With RPBE on rescaled r2SCAN geometries, we obtain for Ar bound to the Ti vacancy in Ti5Si3 (P63/mcm) (the lowest of the inequivalent Ti sites) (remark: not checked against measurements; includes the vacancy's move to another kind of site) a common logarithm of the vacancy content per matrix atom that puts half of the Ar in Ar–vacancy complexes at 100 °C of -15.0, a common logarithm of the vacancy content per matrix atom that puts half of the Ar in Ar–vacancy complexes at 400 °C of -9.0 and a common logarithm of the vacancy content per matrix atom that puts half of the Ar in Ar–vacancy complexes at 800 °C of -6.3.

Calculations on Ar trapped at a vacancy in Al (Fm-3m) with RPBE on rescaled r2SCAN geometries (remark: not checked against measurements; the small cell strains the interstitial, raising its energy) yield a common logarithm of the vacancy content per matrix atom that puts half of the Ar in Ar–vacancy complexes at 100 °C of -40.0, a common logarithm of the vacancy content per matrix atom that puts half of the Ar in Ar–vacancy complexes at 400 °C of -21.7 and a common logarithm of the vacancy content per matrix atom that puts half of the Ar in Ar–vacancy complexes at 800 °C of -13.3.

With RPBE on rescaled r2SCAN geometries, we obtain for Ar trapped at a vacancy of Ti in TiSi2 (Fddd) (remark: not checked against measurements; the small cell strains the interstitial, raising its energy) a common logarithm of the vacancy content per matrix atom that puts half of the Ar in Ar–vacancy complexes at 100 °C of -40.6, a common logarithm of the vacancy content per matrix atom that puts half of the Ar in Ar–vacancy complexes at 400 °C of -22.8 and a common logarithm of the vacancy content per matrix atom that puts half of the Ar in Ar–vacancy complexes at 800 °C of -14.6.

With r2SCAN+rVV10 on rescaled r2SCAN geometries, we obtain for Ar trapped at a vacancy of Hf in HfN (Fm-3m) (remark: not checked against measurements; the small cell strains the interstitial, raising its energy) a common logarithm of the vacancy content per matrix atom that puts half of the Ar in Ar–vacancy complexes at 100 °C of -110.4, a common logarithm of the vacancy content per matrix atom that puts half of the Ar in Ar–vacancy complexes at 400 °C of -61.0 and a common logarithm of the vacancy content per matrix atom that puts half of the Ar in Ar–vacancy complexes at 800 °C of -38.1.